PET-OMat-S (machine-learned potential) predicts that monoclinic Zr2TaC2 (C2/c, no. 15) has a Voigt–Reuss–Hill shear modulus of 115.5 GPa, an E_VRH of 283.1 GPa, a Hill-averaged Poisson ratio of 0.225, a longitudinal sound velocity v_l (polycrystalline) of 6.122 km/s, an aggregate shear-wave velocity V_S of 3.647 km/s and a Debye temperature derived from elastic moduli of 489.4 K.